With PBEsol, we obtain for Sc4PdPt2Ga (space group R-3m) ([0001] axis strained by +1.5%, remaining dimensions unchanged) a density of states within about 0.2 eV of the Fermi energy of 0.610 states/eV per atom, an E(ε) − E(0) of 2.379 meV atom⁻¹ and a uniaxial normal stress (compression negative) of 2.892 GPa.

Calculations on IrPd5Si3 (space group I-4m2) with vdW-DF-cx yield a density of states within about 0.2 eV of the Fermi energy of 0.335 states/eV per atom.